DFT results

Compound & Case & Method & Result \\
\hline
polar orthorhombic (Pca21) HfO$_{2}$ with Y on 6.25% of the cation sites and compensating vacancies on 1.56% of the O sites & clamped to the polar phase's (001) plane at -1% biaxial strain, in its own lowest orientation, one quasi-random Hf30Y2O63 cell & r2SCAN+rVV10 & mean net Bader charge of Y 2.23 e; mean net Bader charge of Hf 2.73 e; mean net Bader charge of O -1.37 e \\
tetragonal (P42/nmc) ZrO2 with Y on 9.38% of the cation sites and V on 9.38% of the cation sites & stress-free, one quasi-random Zr26Y3V3O64 cell & r2SCAN+rVV10 & mean net Bader charge of Y 2.27 e \\
monoclinic P21/c HfO$_{2}$ co-doped with Y (12.5%) and Mo (6.25%) on the cation sublattice & stress-free, one quasi-random Hf26Y4Mo2O64 cell & r2SCAN+rVV10 & mean net Bader charge of Y 2.24 e; mean net Bader charge of Hf 2.72 e; mean net Bader charge of Mo 2.85 e; mean net Bader charge of O -1.33 e \\
antipolar orthorhombic (Pbca) HfO2 with Y on 12.5% of the cation sites and compensating vacancies on 3.12% of the O sites, with the dopants clustered on neighbouring sites & stress-free, Hf28Y4O62 cell & r2SCAN+rVV10 & mean net Bader charge of Y 2.24 e; mean net Bader charge of Hf 2.72 e; mean net Bader charge of O -1.37 e \\